Computed values

Pb4SnTeS4 (R3m) by HSE06 -> calculated bandgap energy 0.63 eV
Ta₈Sr₂₀O₃₉ (P1) by r2SCAN -> formation energy from the elements -3.19 eV per atom